K4 O5 Re1 in No. 79 by r2SCAN => m_h (∥ ab) 15 m_e, hole eff. mass (c direction) 38 m_e
Fe1 Ga2 Ru4 Sc1 in No. 123 by r2SCAN => maximum local spin magnetic moment μ_spin within a sphere 2.86 μ_B
Cu1 Ga3 La4 in No. 123 by r2SCAN => magnetic moment per atom 0.00 Bohr magnetons per atom
Ag5 Al3 in No. 25 by r2SCAN => real part of the dielectric constant at a wavelength of 633 nm -22, ε_2 at 633 nm 16
Ba1 In3 Mg1 Rh1 in No. 51 by r2SCAN => interband ε_2 at 3 eV 11, interband ε_2 at 5 eV 5.4
B2 Co5 Ga1 Zn2 in No. 127 by r2SCAN => resistivity × MFP, worst axis 24.7 ×10⁻¹⁶ Ω m²
Au4 Ga1 Zn8 in No. 25 by r2SCAN => R(450 nm) 65 %, R(550 nm) 74 %, R(633 nm) 73 %, R(650 nm) 73 %
Al5 Hf1 Pt1 in No. 123 by r2SCAN => R(450 nm) 52 %, R(550 nm) 52 %, R(633 nm) 58 %, R(650 nm) 58 %